Calculated properties

HSE06-D3//r2SCAN+rVV10 gives SiHMe3 adsorbed on bare amorphous InGaZnO4 (associative (non-dissociative) adsorption at 0.86 nm⁻²) (remark: not checked against measurements; one small patch, and a learned potential made the glass; at best metastable, as a reacted form is lower in r2SCAN+rVV10) an E_slab+ads − E_slab − E_ads,free of -1.17 eV.

rev-vdW-DF2 predicts that atomic H adsorbed on Rh(111) precovered with 13.9 H per nm² (1.01 nm² cell) has a shortest adsorbate-to-substrate H–Rh bond distance of 1.82 Å.

harmonic transition-state theory on optB88-vdW//rev-vdW-DF2 gives the reaction SiN(CH3)2* → N(CH3)2* + Si* on W(110) (remark: the same calculation in rev-vdW-DF2 missed its lab check on barriers) a log10 of the forward rate constant in s⁻¹ at 200 °C of 7.5, a log10 of the forward rate constant in s⁻¹ at 300 °C of 8.2, a log10 of the forward rate constant in s⁻¹ at 400 °C of 8.8 and a base-10 logarithm of the per-site reverse rate constant in s⁻¹ at 300 °C and unit coverages of 6.4.

optB88-vdW//rev-vdW-DF2 predicts that the HCOOH adsorbate on Ru(0001) (remark: the same calculation in rev-vdW-DF2 missed its lab check on binding energies) has an adsorption free energy in the harmonic approximation at 200 °C and 10 Pa of 0.34 eV, an adsorption free energy in the harmonic approximation at 300 °C and 10 Pa of 0.59 eV and an adsorption free energy in the harmonic approximation at 400 °C and 10 Pa of 0.83 eV.

RPBE//r2SCAN+rVV10 predicts that restructured a-SiO2 terminated by free OH after adsorption of 5.5 HCl molecules per nm² (A = 1.45 nm² per surface cell) (remark: a rebuilt layer, which a real surface needn't reach; one patch of a glass that a learned potential made) has a ΔE_vac vs. the unmodified surface (referenced to the potential deep in the slab) of 0.33 eV.

r2SCAN on r2SCAN+rVV10 geometries gives an O atom (bonded to H and C, and to Ta of the surface) of intact adsorbed MeOH on TaN(100) (cubic, clean, distorted) (at a coverage of 0.65/nm²) (remark: the thin slab distorts; the surface is metastable, as it has a lower form) a Bader atomic charge q(O) in the electronic ground state of -1.22 e, a QTAIM charge of O in the presence of the core hole, including the hole's charge of -0.81 e and a core-hole-induced increase in the adsorbate's Bader electron count (overestimates CT) of 0.52.

r2SCAN+rVV10 gives an M-phase (P21/c) HfO2 (001) film with 6 layers of metal ions and vacuum on both sides (NH substituted for O on both faces, 2 per face per 26 Å² cell) (remark: not checked against measurements) a cation interlayer distance d_1,2, counted from the surface and averaged over the two sides of the slab of 2.526 Å, a cation interlayer distance d_2,3, counted from the surface and averaged over the two sides of the slab of 2.614 Å and a cation interlayer distance d_3,4, counted from the surface and averaged over the two sides of the slab of 2.617 Å.

r2SCAN + T-matrix and Boltzmann transport gives S_N in cubic boron nitride (charge state +1, free-carrier scattering neglected, defect concentration 1 × 10²⁰ cm⁻³) (remark: this method missed its lab check on dopants that give free carriers; the defect's scattering is probably a little low) an average phonon-defect scattering rate at 3 THz due to force-constant changes only of 0.012 ns⁻¹, an average phonon-defect scattering rate at 4 THz due to force-constant changes only of 0.041 ns⁻¹, an average phonon-defect scattering rate at 6 THz due to force-constant changes only of 0.25 ns⁻¹, an average phonon-defect scattering rate at 8 THz due to force-constant changes only of 0.96 ns⁻¹, an average phonon-defect scattering rate at 12 THz due to force-constant changes only of 5.8 ns⁻¹ and an average phonon-defect scattering rate at 16 THz due to force-constant changes only of 32 ns⁻¹.

HSE06-D3(BJ)//r2SCAN+rVV10 with a ωB97M-V cluster correction predicts that the etch step (*Si)GeHCl2 + H2O(g) → *SiH + GeHCl2(OH)(g) (H2O breaking the last Ge-Si back bond) on Si(111) with a single hydrogen atom chemisorbed on each first-layer silicon atom (1.15 nm² slab model) (remark: not checked against measurements) has an E_ads of the reactant (negative if bound) of -0.23 eV, a reaction energy ΔEr (free reactants → free products) of 0.39 eV, an energy of the adsorbed products relative to the separated reactants of 0.08 eV and a desorption energy of the gas-phase product of 0.31 eV.

B2GP-PLYP-D3(BJ)//ωB97X-D3(BJ) predicts that the gas-phase dissociative ionization e⁻ + HfCl(NMe2)2 → HfCl(NMe2) + NMe2⁺ + 2 e⁻ (remark: not checked against measurements; the spin-orbit correction may lower a closed shell slightly too much; a ground state's spin is unsure; the ion is taken intact, though it has a lower isomer) has a thermodynamic threshold (T = 0 K) of 12.75 eV.

r2SCAN+rVV10//rev-vdW-DF2 predicts that SiH4* → SiH3* + H* on Mo(110) precovered with 2.9 (CH3)3CN/nm² (lateral cell area: 1.75 nm²) (remark: the same calculation in rev-vdW-DF2 missed its lab check on clean surfaces' barriers) has a transition-state energy relative to the gas-phase reactant of -2.49 eV.

PBEsol on HSE06 geometries gives the H_i–H_i pair in α-aluminium oxide in R-3c (charge -1, spin 1/2, about C1 symmetry, nucleus: H with 2 Al at 1.65 Å, part of the defect, 5.11 Å from the atom with the most spin) (remark: this charge is never the stable one) an A_iso(¹H) of 0.51 MHz, an axial component b of the ¹H hyperfine tensor (with A∥ = a + 2b) of 0.56 MHz and a spin-up minus spin-down electron count in the atom's Voronoi cell of 0.000 electrons.

transition-state theory on ωB97M-V//r2SCAN+rVV10 gives the reaction C5H9O2* + H2 → tBuCOOH + H* at a full inhibitor layer of pivalic acid (bound by tBuCOOH + NH2* → C5H9O2* + NH3; 3.4 per nm²) on a-Si3N4 with 4.3 NH2/nm² and 4.3 NH/nm² (1.16 nm² supercell, gas pressure 10 Pa) (remark: r2SCAN+rVV10 missed its lab check on layers' densities and losses; its edge-sharing tetrahedra may be unusually reactive; one patch of a glass that a learned potential made; the slab has a lower form) an activation energy from the local Arrhenius slope for gaseous product desorption at 250 °C of 0.94 eV and a log10 of the rate coefficient for desorption of the gaseous product in s⁻¹ at 250 °C of 8.2.

r2SCAN meta-GGA gives an O atom (bonded to 1 Ga and 3 Zn; 3.47 Å from the defect) at interstitial H (charge +1; as a hydroxyl; nearest metals Zn at 2.3 Å, Zn at 2.4 Å, Zn at 2.4 Å, Zn at 2.6 Å and Zn at 2.7 Å) in amorphous In-Ga-Zn-O (In:Ga:Zn = 1:1:4) (remark: not checked against measurements; a learned potential made the glass; includes a lasting rearrangement of the glass; without the cell's charged background, about 0.2 eV higher per unit of positive charge; with the core hole its sign may differ) an initial-state oxygen 1s core-electron binding energy minus its mean value in the film without defects of -0.04 eV and an O 1s binding energy shift in the initial-state approximation, relative to the same atom without the defect of -0.03 eV.

r2SCAN meta-GGA gives the V_Al–Be_Al pair in wurtzite aluminium nitride in P63mc (most stable configuration on the diffusion path) (remark: the pair may not be bound; a rival form or path lies close; an unsure charge correction; not checked against measurements) a relaxation volume at charge -4, Fermi level at the top of the valence band of 4.2 Å3 and an Ω_rel for q = -4 with EF at the conduction-band minimum of -22.8 Å3.

RPBE//rev-vdW-DF2 gives the reaction CH3NCH(O)O* → CH3N* + HCOO* on Cu(111) (remark: not checked against measurements) a ΔEr (each adsorbed species calculated separately) of -1.49 eV.

rev-vdW-DF2//r2SCAN+rVV10 gives the reaction La* + 3 F* + 2 Sn(acac)2(g) → La vacancy + LaF(acac)2(g) + 2 SnF(acac)(g) at a top La atom (originally bonded to 9 F) on LaF3(0001) surface (A = 1.33 nm² per surface cell) (remark: r2SCAN+rVV10 missed its lab check on which materials etch) an overall reaction energy per atom removed of 4.32 eV.

a collision-limit estimate on ωB97M(2)//PBE0-D3(BJ) predicts that the gas-phase reaction IrCl(CO)2 → Ir(CO)2 + Cl (remark: not checked against measurements; spin-orbit coupling is treated only roughly) has an upper limit of log10 k∞ (k∞ in s⁻¹) at 200 °C of -26.9, an upper limit of log10 k∞ (k∞ in s⁻¹) at 300 °C of -19.4 and an upper limit of log10 k∞ (k∞ in s⁻¹) at 400 °C of -14.2.